DFT results

Formula; Symmetry; Case; Theory; Remark; Calculated band gap Eg [eV]
Fe2CoPt3; -; (010) film, about 11 Å thick ({110} on the underlying tetragonal axes), with Mn for the outermost Fe; HSE06; -; 0.00
orthorhombic BaNOY(100) slab; Pca21, #29; 3.6 Å thick film; HISS; -; 1.98
rhombohedral AuBi2Sb(10-10) slab; R-3m, #166; 6.2 Å thick film; r2SCAN; -; 0.00
orthorhombic BrCa3ClIP; Pmmm, #47; -; GW (G0W0 from PBE); -; 3.09
monoclinic As2Cs7I2Rb; Pm, #6; -; r2SCAN; doubtful: the gap is so narrow that the bands may be crossed or inverted; 0.11
orthorhombic MoNb2W2(110) slab; Fmm2, #42; 6.5 Å thick film; HSE06; -; 0.00
Sr2Pb; Pnma; (001) surface, 5.0 Å film; HSE06; doubtful: the run may have ended in a false, metastable or unconverged electronic or spin state; 0.25
tetragonal Cu2InPd2Sn; I4mm, #107; -; r2SCAN; -; 0.00
Co3PtNi3; P63/m; (0001) surface, 10.2 Å film; HSE06; -; 0.00
tetragonal In4PdZn(101) slab; P4/mmm, #123; 3.7 Å thick film; HSE06; -; 0.00
trigonal Ca3Mg4Y2(10-11) slab; P-3m1, #164; 12.9 Å thick film; r²SCAN+SOC; -; 0.00
SnTeS4; Pmn21; -; HSE06+D3(BJ); -; 1.24
orthorhombic AuY2(010) slab; Pnma, #62; 14.7 Å thick film; PBEsol; -; 0.00
AgSnSb; Pbca; -; optPBE-vdW; -; 0.00
orthorhombic B2NP(100) slab; Pmn21, #31; 10.0 Å thick film; GW (G0W0 from PBEsol); -; 2.41
Ti2RuNi2Al5; P4/mmm; (101) surface, 8.6 Å film; HISS; -; 0.00